Cu$_{2}$GaTi [F$\bar{4}$3m] was studied in r2SCAN meta-GGA, where its mean Cu Bader volume equals 13.7 Å3, its mean Ti Bader volume equals 10.3 Å3 and its mean Ga Bader volume equals 15.8 Å3. YFe3Ge2 [P63/mmc] was studied in r2SCAN meta-GGA, where its mean atomic volume equals 16 Å³/atom. Ba2RhH5 [I4mm] was studied in r2SCAN meta-GGA, where its electron DOS mass m$_{de}$ equals 2.4 m_e, its electron effective density of states (Nc) at 300 K equals 9.6e+19 cm^-3, its gap to the next-higher conduction band equals 0.81 eV, its m$_{h}$* equals 2.3 m_e, its valence band DOS mass equals 5.7 m_e and its N$_{V}$ (300 K) equals 3.4e+20 cm^-3. Au$_{6}$BaSb$_{2}$ [P4/mmm] was studied in r2SCAN meta-GGA, where its bulk elastic modulus equals 67 GPa. Within r2SCAN+rVV10, CuGa$_{4}$InSe$_{8}$ [P$\bar{4}$2m] is found to have a m$_{e}$* of 0.15 m_e. Within r2SCAN meta-GGA, GaNb$_{2}$Ta [P4/mmm] is found to have a ratio of absorption cross-section to particle volume for a small sphere suspended in water at wavelengths of 400 to 700 nm of 11 μm²/μm³ and a ratio of absorption cross-section to particle volume for a small sphere suspended in water at wavelengths of 700 to 1350 nm of 3.2 μm²/μm³. Within r2SCAN+U+rVV10, AgBr$_{6}$Cs$_{2}$Cu$_{2}$ [C2/m] is found to have a heat of formation of -1.0 eV/atom. Within r2SCAN + SOC, C$_{12}$H$_{10}$O$_{12}$Pb$_{3}$ [C2/c] is found to have a valence-band spin splitting of 0.00 meV, a k-linear spin-splitting coefficient of the valence band of 0.00 eV Å, a conduction band spin-splitting energy of 0.00 meV and a conduction band spin splitting parameter α$_{c}$ of 0.00 eV Å. YSc3Ir4 [P4/mmm] was studied in r2SCAN meta-GGA, where its mean atomic volume equals 17 Å³/atom. Within r2SCAN meta-GGA, Sc11Rh4In9 [Cmmm] is found to have a n(In 5p) per atom summed over filled states of 2.5 and a DOS-weighted average of E − E$_{F}$ over occupied In 5p states of -2.49 eV. Within r2SCAN shifted to the HSE06 gap, Ga$_{2}$RaS$_{6}$Si [P1] is found to have a static refractive index n(0) of 2.26, an ε$_{inf}$ of 5.09, a n at 589 nm of 2.34, a long-wavelength Δn of 0.033, a Δn(589 nm) of 0.040 and a ν$_{d}$ of 21. Within r2SCAN+rVV10, BiGaSr$_{2}$Te$_{5}$ [Cmc2$_{1}$] is found to have an electron DOS mass m$_{de}$ of 0.21 m_e, an electron effective density of states (Nc) at 300 K of 2.4e+18 cm^-3, a gap to the next-higher conduction band of 0.66 eV, a m$_{h}$* of 0.56 m_e, a valence band DOS mass of 1.4 m_e and a N$_{V}$ (300 K) of 4.2e+19 cm^-3. MoCoGa [I4mm] was studied in r2SCAN meta-GGA, where its largest sphere-integrated spin magnetic moment equals 1.05 μB. Mg2Pt9Zn [P4/mmm] was studied in r2SCAN meta-GGA, where its computed E$_{g}$^SOC equals 0.00 eV. FrGdSe$_{3}$Zn [Cmcm] was studied in r2SCAN+rVV10, where its spacing between the uppermost valence band and the next one of like spin equals 0.01 eV. Within r2SCAN+U, GeMn$_{3}$Na$_{3}$O$_{8}$ [C2/m] is found to have a mean Na Bader volume of 7.9 Å3, a mean Mn Bader volume of 8.3 Å3, a mean Ge Bader volume of 6.3 Å3 and a mean O Bader volume of 14.1 Å3. Al$_{5}$Mn$_{2}$Ti [I4/mmm] was studied in r2SCAN meta-GGA, where its logarithmic volume derivative of the magnetic moment equals 1.21 and its hydrostatic bulk modulus equals 112 GPa. NiTi$_{2}$ [Fd$\bar{3}$m] was studied in r2SCAN meta-GGA, where its R at λ = 450 nm equals 57 %, its R at λ = 550 nm equals 53 %, its R at λ = 633 nm equals 52 % and its R at λ = 650 nm equals 53 %. LiPSe$_{4}$Tl$_{2}$ [I$\bar{4}$] was studied in r2SCAN+rVV10 shifted to the HSE06 gap, where its static refractive index n(0) equals 2.67, its ε$_{inf}$ equals 7.12, its n at 589 nm equals 2.97, its long-wavelength Δn equals 0.091, its Δn(589 nm) equals 0.108 and its threshold energy for direct absorption of 1 per micrometer equals 2.49 eV. MgPt$_{2}$Sc [Fm$\bar{3}$m] was studied in r2SCAN meta-GGA, where its DOS at the Fermi level (SOC included) equals 0.51 per eV per atom and its cohesive energy with SOC equals 5.10 eV/atom. Ge$_{7}$Ru$_{3}$ [Im$\bar{3}$m] was studied in r2SCAN meta-GGA, where its R at λ = 450 nm equals 47 %, its R at λ = 550 nm equals 37 %, its R at λ = 633 nm equals 36 % and its R at λ = 650 nm equals 36 %. Within r2SCAN + SOC, FHNaO$_{4}$PSn [Pnma] is found to have a valence-band spin splitting of 0.00 meV, a k-linear spin-splitting coefficient of the valence band of 0.00 eV Å, a conduction band spin-splitting energy of 0.00 meV and a conduction band spin splitting parameter α$_{c}$ of 0.00 eV Å. Within HSE06 hybrid DFT, AgKO$_{8}$Ru$_{2}$ [C2/m] is found to have a computed minimum direct band gap of 0.24 eV. Cu$_{2}$Ge(PO$_{4}$)$_{2}$(OH)$_{2}$·4H$_{2}$O [P2$_{1}$/c] was studied in r2SCAN meta-GGA, where its spacing between the uppermost valence band and the next one of like spin equals 0.00 eV.